DFT results

Ga incorporated on the Pt sublattice (Ga_Pt) (site 3 of 3) in platinum monosulfide (PtS) (#84) (1/16 substitution) was studied in DFT (r2SCAN), where its lattice parameter along the a axis equals 6.465 angstrom, its length of lattice vector c equals 6.645 angstrom, its mean dopant–neighbour distance over the 4 closest atoms equals 2.486 angstrom and its change in average atomic volume equals 0.908 %.

Within r²SCAN+SOC, the SnZn3Ca4 (10-10) surface (#166) (film thickness 7.5 Å) is found to have a DOS within ~0.2 eV of EF of 0.672 states/eV per atom.

Within DFT (r2SCAN), the InAg4Au (1 0 0) surface (#12) (film thickness 17.3 Å) is found to have a DOS within ~0.2 eV of EF of 0.282 states/eV per atom.

Within HISS, the corundum-type vanadium(III) oxide (10-11) surface (#167) (film thickness 4.0 Å) is found to have a net spin moment of 0.40 μB per atom.

Ra2AsI (#166) was studied in hybrid DFT (HSE06) (remark: doubtful), where its harmonic mean of the directional hole effective masses equals 1.324 m_0.

A neutral Au vacancy defect (v_Au) (8-fold site) in CuAu3Mg4 (#166) (32 atoms per supercell, pure elements as reference) was studied in SOGGA (remark: doubtful: it includes the strain energy of another functional's geometry), where its defect formation enthalpy ΔHf equals 1.17 eV.

Within DFT (r2SCAN), the Mo2MgSi2 (1 0 0) surface (#127) (film thickness 13.2 Å) is found to have a WF of 4.29 eV.

Within LAK, a neutral O vacancy defect (v_O) (site 2 of 2) in W2SrBaO8 (#119) (36 atoms per supercell, pure elements as reference) (remark: doubtful: it includes the strain energy of another functional's geometry) is found to have a defect formation enthalpy ΔHf of 5.24 eV.

A two-dimensional (2D) nanosheet of VHf2S4Se2 (#12) (1 monolayer) was studied in HSEsol, where its E_vac − E_VBM equals 6.21 eV.

Within hybrid DFT (HSE06), Mg2SeTe (R3m) is found to have a lattice parameter along the a axis of 4.385 angstrom and a length of lattice vector c of 21.55 angstrom.

Within hybrid DFT (HSE06), Al2Bi2SrO7 (#155) is found to have a calculated largest energy gap near the Fermi level of 4.618 eV and a calculated HOMO-LUMO energy gap ΔEHL of 4.618 eV.

the Zn4Zr5Sc (1 1 0) surface (#123) (film thickness 9.2 Å) was studied in hybrid DFT (HSE06), where its calculated band gap Eg equals 0.00 eV.

Within optB88-vdW, the MoTiHf2N2 (0 1 0) surface (#38) (film thickness 11.2 Å) is found to have a WF of 3.94 eV.

Within hybrid DFT (HSE06), Ge incorporated on the Cr sublattice (Ge_Cr) (12-fold site) in Cr23C6 (#225) (1/23 substitution) is found to have a substitution energy E_sub of -2.37 eV.

Within DFT-PBEsol, a neutral Ga vacancy defect (v_Ga) (next to 2 As and 2 Sb) in Ga3In2As4Sb (#8) (supercell of 30 atoms) is found to have a calculated HOMO-LUMO energy gap ΔEHL of 0.000 eV.

Within HSE06+D3(BJ), Ga2Te4Se (#12) is found to have a formation energy from the elements of -0.25 eV per atom.

Within DFT (LDA), Al2C (#194) is found to have a DOS within ~0.4 eV of EF of 0.055 states/eV per atom.

the Co2NbMg (1 1 0) surface (#225) (film thickness 6.3 Å) was studied in hybrid DFT (HSE06), where its net spin moment equals 0.52 μB per atom.

Within DFT (r2SCAN), PtReHf2 (#65) is found to have a Debye temperature derived from elastic moduli of 282.0 K.

Within DFT (LDA), Ba2PtAl2 (R-3m) (remark: doubtful: it includes the strain energy of another functional's geometry) is found to have a formation energy from the elements of -0.53 eV per atom.

the monoclinic double perovskite NbScSr2O6 (0 1 0) surface (film thickness 5.7 Å) was studied in DFT (r2SCAN), where its E_vac − E_VBM equals 5.08 eV.

Within DFT (r2SCAN), Sn incorporated on the Ge sublattice (Sn_Ge) (9-fold site) in Y5Ge6 (#65) (1/18 substitution) is found to have a lattice parameter along the a axis of 3.991 angstrom, a unit cell dimension b of 29.13 angstrom, a length of lattice vector c of 4.282 angstrom, a mean dopant–neighbour distance over the 9 closest atoms of 3.030 angstrom and a change in average atomic volume of 1.343 %.

N incorporated on the O sublattice (N_O) (next to 1 Nb and 2 V) in NbVO4 (#119) (1/20 substitution) was studied in HSEsol, where its M_tot per cell equals 7 Bohr magnetons and its largest local magnetic moment (spin contribution) equals 1.648 Bohr magnetons.

Within DFT-PBEsol, the GaMn3Hf2 (10-10) surface (#194) (film thickness 4.2 Å) is found to have a γ_surf of 2.68 J/m².

The (100) surface of InGa2As2Sb (I-4m2) (6.3 Å film) was studied in HSE12 (remark: doubtful: it includes the strain energy of another functional's geometry), where its γ_surf equals 0.62 J/m².

Neutral interstitial Se (Se_i) in MoNb3S7Se (#160) (36 atoms per supercell, pure elements as reference) was studied in r²SCAN+SOC (remark: doubtful: it includes the strain energy of another functional's geometry), where its defect formation enthalpy ΔHf equals 2.26 eV.

Within hybrid DFT (HSE06), La incorporated on the Sr sublattice (La_Sr) in Ca4Sr4Ba5 (#2) (1/8 substitution) is found to have a DOS within ~0.4 eV of EF of 1.168 states/eV per atom.

Within PBEsol+DMFT, TiPdAu2 (Pmmn) is found to have a largest long-lived d-shell local moment in the paramagnetic state of 0.313 Bohr magnetons, a maximum instantaneous local moment of a d shell of 1.657 Bohr magnetons and a mass enhancement factor of 1.266.

Within DFT (r2SCAN), Co incorporated on the Zr sublattice (Co_Zr) in Ruddlesden-Popper ZrBa2O4 (#139) (1/5 substitution) is found to have a M_tot per cell of 5 Bohr magnetons and a largest local magnetic moment (spin contribution) of 3.266 Bohr magnetons.

Within DFT-PBEsol, Al5Ni2Gd (#12) is found to have a volume of 16.1 Å^3/atom.

Within SCAN, TaAg3 (P4/mmm) is found to have a DOS within ~0.4 eV of EF of 0.528 states/eV per atom.

Within hybrid DFT (HSE06), the CuPdSr2As2 (11-20) surface (#187) (film thickness 8.4 Å) is found to have a WF of 3.79 eV.